DFT results

We ran r2SCAN on Pd6SiB in Pmc21 and found that its volume is 14 Å³/atom. We ran r2SCAN on cubic Ti4MoOs3 in Im-3m and found that its volume is 15 Å³/atom. When monoclinic HfZr3W2Re6 in Cm is calculated with r2SCAN, the volume is 18 Å³/atom. When hexagonal perovskite Ba3LaRu2O9 is calculated with r2SCAN, the volume is 16 Å³/atom. We ran r2SCAN+U on orthorhombic YMnInO5 in Pnma and found that its volume is 12 Å³/atom. We ran r2SCAN on cubic LaLuMgAl in F-43m and found that its volume is 26 Å³/atom. When rhombohedral Zr6MnRu3Zn2O2 in R-3m is calculated with r2SCAN, the volume is 16 Å³/atom. When Zn3TiN2 in Cm (no spin) is calculated with r2SCAN, the volume is 13 Å³/atom. We ran r2SCAN+rVV10 on VCo3P3 in Cmc21 (no spin) and found that its volume is 12 Å³/atom. When hexagonal Nb2InSn in P-6m2 is calculated with r2SCAN, the volume is 20 Å³/atom. When monoclinic TiTeF8 in P21/c is calculated with r2SCAN+rVV10, the volume is 14 Å³/atom. When Ba2ReO3N in I4mm is calculated with r2SCAN, the volume is 16 Å³/atom. When monoclinic NiGaTe2 in C2/m is calculated with r2SCAN+rVV10, the volume is 25 Å³/atom. When ZrNbN3 in R3c is calculated with r2SCAN, the volume is 12 Å³/atom. When Mn2FeNi9 in P-3m1 is calculated with r2SCAN, the volume is 11 Å³/atom. We ran r2SCAN+rVV10 on orthorhombic SnRu2Se4 in Pca21 and found that its volume is 19 Å³/atom.